{"compound": "SiOCH model surface of methylated a-SiO2 (2.8 Si-CH3/nm², 1.4 OH/nm²)", "system": "reaction O-[C4H12NSi]* + Ru(EtCp)(dmpd) → O-Ru(EtCp)* + [C4H12NSi]dmpd (Ru(EtCp)(dmpd) = (2,4-dimethylpentadienyl)(ethylcyclopentadienyl)ruthenium) at a full inhibitor layer of bis(dimethylamino)dimethylsilane (bound by SiMe2(NMe2)2 + H* → SiC4H12N* + C2H7N; 0.7 per nm²), surface cell area 1.45 nm²", "method": "ωB97M-V//r2SCAN+rVV10", "remark": "not checked against measurements; one patch of a glass that a learned potential made; the slab may have a lower form", "reaction energy with the products still adsorbed, referenced to the separated reactants [eV]": 0.87, "net reaction energy with reactants and products at infinite separation [eV]": 2.84}
{"compound": "clean surface of InGaZnO4 in the amorphous phase", "system": "surface Zn atom (bonded to 4 O; 1.8 Å below the adsorbate-free surface's top heavy atom) beside reacted AlMe2Cl (split into CH3AlCl (on O) and CH3 (on O)), surface coverage 0.86 nm⁻²", "method": "PBEsol ΔSCF on r2SCAN+rVV10 geometries", "remark": "its lab check passed, but had no case like this; one small patch, and a learned potential made the glass; other products may be lower", "Zn 2p3/2 relative binding energy (substrate line set to zero) [eV]": 0.22}
{"compound": "amorphous Ga2O3", "system": "Ga atom (with a share of the trapped electrons; neighbours O at 1.87, 1.91 and 1.95 Å; nearest metal Ga at 2.52 Å; 1.26 Å from the defect) at an O vacancy (charge 0; the missing O was bonded to 3 Ga; nearest metals Ga at 1.3 Å, Ga at 1.7 Å, Ga at 2.4 Å, Ga at 3.3 Å and Ga at 3.7 Å)", "method": "r2SCAN meta-GGA", "remark": "such values missed their lab check; a learned potential made the glass; the sign means little, as η is near 1", "⁷¹Ga quadrupole coupling C_Q (eQV_zz/h) [MHz]": 25.0, "asymmetry ηQ of the quadrupole coupling tensor": 0.93}
{"compound": "a-HfO2 with an OH site density of 6.7 sites/nm²", "system": "reaction O-H* + RuCp2 → O-Ru(C5H5)* + CpH (RuCp2 = bis(cyclopentadienyl)ruthenium), supercell area 1.19 nm², p_gas = 10 Pa", "method": "transition-state theory on ωB97M-V//r2SCAN+rVV10", "remark": "r2SCAN+rVV10 missed its lab check on sticking probabilities; one patch of a glass that a learned potential made", "log10 of the net turnover frequency in s⁻¹ at 150 °C, neglecting competing reactions": -17.2, "log10 of the net turnover frequency in s⁻¹ at 250 °C, neglecting competing reactions": -13.6, "log10 of the net turnover frequency in s⁻¹ at 350 °C, neglecting competing reactions": -11.5, "log10 of the net turnover frequency in s⁻¹ at 450 °C, neglecting competing reactions": -9.9}
{"compound": "NO adsorbed on Mo(321)", "method": "RPBE//rev-vdW-DF2", "remark": "the same calculation in rev-vdW-DF2 missed its lab check on binding energies; some starts fell apart, so it may be short-lived", "harmonic Gibbs free energy of adsorption at 10 Pa and 200 °C [eV]": -1.68, "harmonic Gibbs free energy of adsorption at 10 Pa and 300 °C [eV]": -1.42, "harmonic Gibbs free energy of adsorption at 10 Pa and 400 °C [eV]": -1.17}
{"compound": "benzaldehyde adsorbed on Si(100)-(2×1), with one OH and one H on each dimer, and every OH on the same side of the row", "system": "coverage 0.85 per nm², intact", "method": "ωB97M-V//r2SCAN+rVV10", "remark": "not checked against measurements; at best metastable, as a reacted form is lower in r2SCAN+rVV10", "E_slab+ads − E_slab − E_ads,free [eV]": -0.87}
{"compound": "Ru", "space_group": "P63/mmc", "system": "P on Ru's site at the prismatic ⟨a⟩ edge dislocation, Burgers vector 1/3⟨11-20⟩, line along [0001], glide plane (1-100), one defect per 8.5 Å of line", "method": "DFT (PBEsol)", "nearest-neighbor distance of P at the dislocation core [Å]": 2.3, "Löwdin charge on P at the dislocation core [e]": -0.05, "separation between the most favourable binding site and the centre of the dislocation core [Å]": 0.8, "excess Voronoi volume of the lowest-energy site, evaluated in the undecorated dislocation core [%]": 3.6}
{"compound": "a stack of HfO2/SiO2 on Si0.5Ge0.5(001) strained to Si", "system": "interface 2, the first interface of SiO2 with HfO2", "method": "TASK", "remark": "one small model of the interface; the alloy is an ordered stand-in; the same calculation in HSE06 missed its lab check", "valence-band-edge difference, amorphous SiO2 minus amorphous HfO2 [eV]": -0.33, "CB offset for electrons in a-SiO2 at the a-HfO2 barrier, EC(a-HfO2) − EC(a-SiO2) [eV]": -2.85}
{"compound": "clean Cu(100)", "system": "ordered monolayer of the phosphonic acid C11H25O3P (R-PO(OH)2 → RPO3H* + ½ H2, R = undecyl), grafting density 5.26 molecules/nm², 2 per simulation cell", "method": "optB88-vdW on rev-vdW-DF2 geometries", "remark": "this kind of calculation missed its lab check; such changes were mostly too negative; noisy by about 0.05 eV; a proton has passed between the heads, so the equation gives their average form", "work function difference (coated minus uncoated) [eV]": -0.76}